DFT results

| crystal | space group | system | functional | result |
|---|---|---|---|---|
| MoMnFeGa | F-43m | - | r²SCAN | formation energy 0.10 eV per atom |
| monoclinic WVS2Se2 | Pm | neutral vanadium antisite on the W site (site 2 of 2), 24-atom cell | rVV10 | density of states within about 0.4 eV of the Fermi level 0.408 states/eV per atom; spin polarisation near the Fermi level -22.03 %; net spin moment of the cell 3.692 μB; largest spin moment on one atom 0.824 μB |
| orthorhombic CsLu2Br7 | Cmmm | - | PET-OMat-S (machine-learned potential) | formation energy -1.96 eV per atom |
| triclinic Co2CuPtNi3 | P-1 | - | GGA-PBEsol | volume 11.3 Å³ per atom |